Simulation summary

Q: What does ωB97M-V/SMD//B3LYP-D4 give for the first transition state in the aqueous cleavage of the Ga-N bond of GaCl2(H2O)-NHGa(OH)2(H2O) (a cluster model of GaN) by HF (3 further explicit waters, etchant at 1 mol/L, a path on which the metal first binds the new group; at this point: Ga-F forms)?
A: The WBI of the Ga–N bond to the leaving group is 0.52, the partial charge on the central Ga from IAO population analysis is 1.02 e, the IAO atomic charge on the departing N atom is -0.94 e and the Wiberg bond index of the forming Ga–F bond is 0.16.